DFT results

## Sc2NiIn2Sn4 (space group Cmmm), (110) surface, 12.4 Å film
r²SCAN+rVV10 results
remark: doubtful: it includes the strain energy of another functional's geometry
surface energy: 1.13 J/m²

## KNaTeBr₆(11-20) surface (space group P312), 14.7 Å slab
HISS results
remark: doubtful: it includes the strain energy of another functional's geometry
surface energy: 0.19 J/m²

## ZnAl(110) surface (space group P4/mmm), 11.9 Å slab
HSE06 results
remark: doubtful: it includes the strain energy of another functional's geometry
surface energy: 0.94 J/m²

## Rh2AgZn3 (space group P4/mmm), (101) surface, 11.5 Å film
PBEsol results
surface energy: 1.93 J/m²

## orthorhombic CaPbO₃(100) surface, 11.8 Å slab
MACE-MPA-0 (machine-learned potential) results
surface energy: 0.90 J/m²

## WCrB₂(110) surface (space group I4₁md), 4.3 Å slab
r2SCAN results
surface energy: 2.79 J/m²

## In₂O₃(11-20) surface (space group R-3), 5.5 Å slab
LDA results
remark: doubtful: it includes the strain energy of another functional's geometry
surface energy: 1.37 J/m²

## Nb2MoZn (space group P4/mmm), (110) surface, 4.6 Å film
HSE06 results
remark: doubtful: it includes the strain energy of another functional's geometry
surface energy: 2.29 J/m²

## MoRuGe₄(100) surface (space group P2₁/m), 6.3 Å slab
PET-MAD-S 1.6 (machine-learned potential) results
surface energy: 1.37 J/m²

## WRu2Ga (space group P4/mmm), (110) surface, 8.4 Å film
TM results
remark: doubtful: it includes the strain energy of another functional's geometry
surface energy: 2.78 J/m²

## TaV5C6 (space group C2/m), (010) surface, 8.9 Å film
r²SCAN+D3(BJ) results
surface energy: 3.66 J/m²

## Sc₆Sb₃AsSe₂(010) surface (space group C2/m), 17.7 Å slab
r2SCAN results
surface energy: 0.95 J/m²

## AgF₂(101) surface (space group I4/mcm), 8.6 Å slab
r2SCAN results
surface energy: 0.47 J/m²

## LuHOSe (space group P21/m), (100) surface, 5.1 Å film
HSE06 results
surface energy: 0.45 J/m²

## Hf6Sn2Ge (space group P-62m), (10-10) surface, 6.5 Å film
r2SCAN results
surface energy: 1.95 J/m²

## Zr₃CuAl₃Si₂(10-10) surface (space group P-62m), 17.4 Å slab
LDA results
remark: doubtful: it includes the strain energy of another functional's geometry
surface energy: 2.00 J/m²